Within PET-OMAD-S (machine-learned potential), monoclinic NaLiLuSbS₄ in P2/m is found to have a formation energy of -1.2 eV/atom. CsLiCdF6 in P-31c was studied in PBEsol, where its volume equals 18 Å³/atom. Within PBEsol, rhombohedral Ni₂CuSn₄ in R3̄m is found to have a volume of 18 Å³/atom. Within r2SCAN, orthorhombic Lu₄AsTe₃ in Cmmm (at 0.5 gigapascals) is found to have a calculated band gap of 0.0 eV. Within PBEsol, monoclinic Cs₄MgCdGe₂ in C2/m (at the lattice parameters of Cs₄MgCdPb₂) (remark: doubtful: the gap is so narrow that the bands may be crossed or inverted) is found to have a calculated band gap of 0.0 eV. Within SCAN0, C6H2B2F2Se4 in P-1 is found to have a calculated smallest direct gap of 4.794 eV. CsBiSSe in R3m (+0.8% biaxial strain in the (0001) plane) was studied in r2SCAN, where its electron effective mass equals 0.23 m_e. Within r2SCAN, CoPt6Al in P4/mmm is found to have a calculated band gap of 0.0 eV. cubic Rb₂LiRhF₆ in Fm3̄m was studied in r2SCAN, where its median energy of the optical transitions equals 13.27 eV. Within vdW-DF2, antiperovskite Sr3SnO in Pm-3m is found to have a shear modulus (Hill average) of 33.02 GPa, a Young's modulus (Hill average) of 78.76 GPa, an elastic constant C11 of 82.39 GPa, an elastic constant C12 of 22.88 GPa, an elastic constant C44 of 35.39 GPa and a Poisson's ratio (Hill average) of 0.193. hexagonal Ba₃As₂P in P6̄2m was studied in PBEsol, where its calculated band gap equals 0.3 eV. Within PET-OMat-S (machine-learned potential), orthorhombic La₄Au₃Ge in Pmm2 is found to have a shear modulus (Hill average) of 13.87 GPa, a Young's modulus (Hill average) of 38.62 GPa, a Poisson's ratio (Hill average) of 0.392, a longitudinal speed of sound in a polycrystal of 2.943 km/s, a transverse speed of sound in a polycrystal of 1.239 km/s and an elastic Debye temperature of 137.3 K. rhombohedral YScIn₂N₄ in R3m was studied in MACE-MPA-0 (machine-learned potential), where its elastic constant C44 equals 81.47 GPa, its Poisson's ratio (Hill average) equals 0.254, its longitudinal speed of sound in a polycrystal equals 6.503 km/s, its transverse speed of sound in a polycrystal equals 3.733 km/s and its elastic Debye temperature equals 523.3 K. Ba4Hf3Te10 in I4/mmm was studied in r2SCAN, where its formation energy equals -1.4 eV/atom. Within PBEsol, hexagonal Ba₃SrTa₂O₉ in P6₃/m (biaxially strained by +2.4% in the (0001) plane) is found to have a hole mass (harmonic mean over directions) of 4.111 m_e, an energy relative to the unstrained cell of 8.969 meV/atom and a mean in-plane stress, positive in tension of 3.712 GPa. triclinic PtNb₂S₆ in P1 was studied in optB88-vdW, where its density of states within about 0.4 eV of the Fermi level equals 0.397 states/eV per atom. hexagonal NbMo₂Se₄Te₂ in P6̄m2 (uniaxially strained by +0.8% along [112̄0]) was studied in r²SCAN+D3(BJ), where its density of states within about 0.2 eV of the Fermi level equals 0.260 states/eV per atom, its spin polarisation near the Fermi level equals 0.08 %, its largest spin moment on one atom equals 0.377 μB, its energy relative to the unstrained cell equals 0.439 meV/atom and its uniaxial stress, positive in tension equals 0.713 GPa. rhombohedral Hg₄CdSe₂Te₃ in R3m was studied in PET-OMat-S (machine-learned potential), where its volume equals 34 Å³/atom. Within r2SCAN, monoclinic RhAgP₂O₈ in C2/m is found to have a volume of 12 Å³/atom. rhombohedral Mg₂Cu₃Si in R3̄m was studied in PET-OMat-S (machine-learned potential), where its lowest optical phonon at the zone centre (negative if imaginary) equals 91.62 cm⁻¹. Within HSE12s, monoclinic Zr₂I₄BrCl in Pm is found to have a calculated smallest direct gap of 1.067 eV. orthorhombic NiCu₅ in Cmmm (at 2.5 gigapascals) was studied in vdW-DF2, where its volume equals 13 Å³/atom. Within r2SCAN, rhombohedral Ti₂CoRuSi₂ in R3m is found to have a volume of 15 Å³/atom. Within MACE-MPA-0 (machine-learned potential), cubic Rh₃Au in Pm3̄m is found to have a lowest optical phonon at the zone centre (negative if imaginary) of 113.7 cm⁻¹. Within LDA, rhombohedral TaZrCN in R3̄m is found to have a density of states within about 0.2 eV of the Fermi level of 0.298 states/eV per atom. Within PBEsol+D3, NaBrF2 in R-3m (at 10 GPa) is found to have an electron effective mass of 0.74 m_e. monoclinic La₂NiGaO₆ in C2/m (AFM, alternating (110) planes) was studied in r2SCAN, where its largest spin moment on one atom equals 0.886 μB and its energy relative to the ferromagnetic start equals 8.83 meV per Ni atom. Within MACE-MPA-0 (machine-learned potential), rhombohedral LiH₃N₃C₃Se₃Cl in R3m (remark: doubtful: it relaxed to a cell whose proportions differ from the given one's by over 8%) is found to have a lowest optical phonon at the zone centre (negative if imaginary) of -68.26 cm⁻¹. trigonal Ni₂AgCuAl₆ in P3m1 was studied in MACE-MPA-0 (machine-learned potential), where its lowest optical phonon at the zone centre (negative if imaginary) equals 82.24 cm⁻¹. CaTiF5 in C2/c was studied in PBEsol+SOC, where its magnetic moment equals 0.1 μB/atom. Within rVV10, tetragonal NbCoSe₂ in P4̄m2 (biaxially strained by +3.6% in the (001) plane) (remark: doubtful) is found to have a magnetocrystalline anisotropy (positive for an easy axis) of -0.039 meV/atom. Within HSE06, monoclinic CoIrHf₃Si₄ in Cm is found to have a density of states within about 0.2 eV of the Fermi level of 0.354 states/eV per atom.